{"formula": "rock-salt scandium(III) nitride", "sg": "#225", "case": "(0 0 1)-oriented surface, t_film = 11.3 Å", "measured": "bulk ScN (rock-salt, Fm-3m): smallest direct gap = 2.1 eV", "xc": "HSE06", "calculated minimum direct band gap [eV]": 0.999}
{"formula": "elemental iron", "case": "film with its surfaces parallel to the (001) planes, thickness ≈ 14 Å", "xc": "r2SCAN", "calculated band gap [eV]": 0.00}
{"formula": "B2 cobalt monoaluminide", "sg": "#221", "xc": "PBEsol", "ħω_p (directional average) [eV]": 4.045, "ρ_0λ averaged over transport directions [10⁻¹⁶ Ω m²]": 17.00}
{"formula": "TaVC2", "sg": "#166", "case": "Zr incorporated on the Ta sublattice (Zr_Ta), 1/7 substitution", "xc": "PBE", "average DOS within approximately ±0.4 eV of the Fermi level [states/eV per atom]": 0.420}
{"formula": "InGaSeTe", "sg": "P-6m2", "case": "Bi substituting for Se, 25% Bi", "xc": "PBE+D3(BJ)", "a-axis length [angstrom]": 4.043, "unit-cell edge length c [angstrom]": 16.96, "mean distance between the dopant and its 3 nearest neighbours [angstrom]": 2.987, "relative change in volume per atom [%]": 1.301}
{"formula": "FeNi2", "sg": "#47", "case": "(1 1 0)-oriented surface, t_film = 8.1 Å", "xc": "LDA", "average DOS within approximately ±0.2 eV of the Fermi level [states/eV per atom]": 1.061, "spin polarization near E_F [%]": -72.33, "largest local spin magnetic moment μ_spin [Bohr magnetons]": 2.853}
{"formula": "YAP (yttrium monoaluminate)", "case": "(1 0 0)-oriented surface, t_film = 5.3 Å", "xc": "PBEsol", "valence band maximum below the vacuum level [eV]": 5.80}
{"formula": "CdZn2In2O6", "sg": "#160", "case": "neutral Zn antisite on the In site (Zn_In) (5-fold site), 44-atom host supercell, chemical potentials taken from the elemental phases", "xc": "LDA", "remark": "doubtful: it includes the strain energy of another functional's geometry", "formation energy E_f [eV]": 1.47}